DFT results

LAK on r2SCAN geometries predicts that a Zn atom (bonded to 4 O; 3.51 Å from the defect) at an O vacancy holding one H (charge +1; as H on metal; the missing O was bonded to 1 In and 2 Ga; nearest metals In at 2.0 Å, Ga at 2.7 Å, Ga at 2.9 Å, Zn at 3.2 Å and Zn at 3.3 Å) in low-density amorphous InGaZnO4 (4.75 g/cm³) (remark: such values missed their lab check; a learned potential made the glass; includes a lasting rearrangement of the glass) has a quadrupole coupling C_Q of ⁶⁷Zn of 46.9 MHz.